First-principles data

At the r²SCAN level, NaAlSe2 [C2, #5] (uniaxial strain ε = -1.2% along [010]) shows a unit cell dimension a of 6.014 Å, a cell length b of 14.00 Å, a unit-cell edge length c of 6.954 Å, a mass density of 2.359 g/cm3, a mean distance to the closest neighbouring atom of 2.526 Å and a d_min(Al–first shell) of 2.388 Å.